Simulation summary

With WC, we obtain for a neutral Zr vacancy (VZr) (14-fold site) in monoclinic Zr3InC in C2/m, #12 (30-atom supercell) a N(E) within ~0.4 eV of EF of 0.639 states/eV per atom.
With PET-OMat-S (machine-learned potential), we obtain for monoclinic TaNb4Se2S2 in C2/m, #12 a heat of formation of -0.75 eV atom⁻¹.
With HSE06, we obtain for orthorhombic Pd5Al3 in Pbam, #55 a N(E) within ~0.4 eV of EF of 0.271 states/eV per atom.
Calculations on a Sb dopant on a B site (SbB) in cubic BAs (on 1 of 27 sublattice sites) with mBEEF (remark: doubtful: it includes the strain energy of another functional's geometry) yield a ΔE_sub of 5.89 eV.
Calculations on an Ag dopant on a Sn site (AgSn) in monoclinic SnGe3SeTe3 in Pm, #6 (on 1 of 4 sublattice sites) with HSE06 yield a calculated largest energy gap near the Fermi level of 0.692 eV and a calculated HOMO-LUMO gap of 0.000 eV.
With PBEsol, we obtain for a (10-10) slab of hexagonal RhPdAs in P-62m, #189 (5.6 Å slab) a surface energy γ of 1.64 J/m^2.
Calculations on a neutral Ta vacancy (VTa) (site 1 of 2) in monoclinic LuScTa2O8 in P2, #3 (24-atom supercell) with LAK yield a net magnetic moment of the simulation cell (spin only) of 1 μ_B and a maximum atom-resolved spin moment of 0.223 μ_B.
Calculations on orthorhombic ordered Mo0.5W0.5Te2 in Pmn21, #31 with PET-MAD-S 1.6 (machine-learned potential) (remark: doubtful: it includes the strain energy of another functional's geometry) yield a heat of formation of -0.20 eV atom⁻¹.